When a sheet of ZrTeS4 (space group P2/m) (3 layers thick) is calculated with EV93 (remark: doubtful), the reciprocal of the direction-averaged inverse hole effective mass is 0.194 mₑ.
When ZrSnS4 (space group P21) is calculated with r2SCAN meta-GGA (remark: doubtful), the reciprocal of the direction-averaged inverse hole effective mass is 1.090 mₑ.
We ran r2SCAN meta-GGA on RbCsGeCl3Br (space group Amm2) (remark: doubtful) and found that its reciprocal of the direction-averaged inverse hole effective mass is 0.221 mₑ.
When Cs4K3RbHg4Te4 (space group P222) is calculated with GGA-PBEsol, the reciprocal of the direction-averaged inverse hole effective mass is 0.640 mₑ and the mixing energy relative to CsRbHgTe and CsKHgTe in the P4222 structure is 4.065 meV per atom.
When Cd2Mg2S3Te (space group R3m) is calculated with GGA-PBEsol, the reciprocal of the direction-averaged inverse hole effective mass is 0.403 mₑ, the GH is 15.62 GPa, the Hill-averaged Young's modulus is 42.58 GPa, the elastic tensor component C11 is 79.30 GPa and the elastic tensor component C12 is 40.62 GPa.
When TiCsO6I (space group P312) is calculated with r²SCAN+D3(BJ) (remark: doubtful), the reciprocal of the direction-averaged inverse hole effective mass is 1.960 mₑ.
When NaK3OBr2 (space group I4mm) is calculated with rSCAN (remark: doubtful), the reciprocal of the direction-averaged inverse hole effective mass is 1.578 mₑ.
When In4SiCS2 (space group I-42m) is calculated with GGA-PBEsol, the reciprocal of the direction-averaged inverse hole effective mass is 0.653 mₑ, the GH is 29.93 GPa, the Hill-averaged Young's modulus is 78.23 GPa, the Γ-point frequency of the computational cell's topmost phonon branch is 569.4 cm^-1, the mixing energy relative to In2CS and In2SiS in the P-4m2 structure is -3.849 meV per atom and the Voigt-Reuss-Hill Poisson ratio ν_VRH is 0.307.
When a sheet of Ga2In2Se5Te (space group Cm) (1 ML) is calculated with rVV10, the reciprocal of the direction-averaged inverse hole effective mass is 0.392 mₑ.
We ran r2SCAN meta-GGA on AgMgRbTe2 (space group I-4m2) (remark: doubtful) and found that its reciprocal of the direction-averaged inverse hole effective mass is 0.904 mₑ.
When Al3Ga2PAs4 (space group R3m) is calculated with DFT-LDA, the reciprocal of the direction-averaged inverse hole effective mass is 0.184 mₑ.
When NiPt2Ti3Ge3 (space group Imm2) is calculated with r2SCAN meta-GGA, the reciprocal of the direction-averaged inverse hole effective mass is 0.753 mₑ.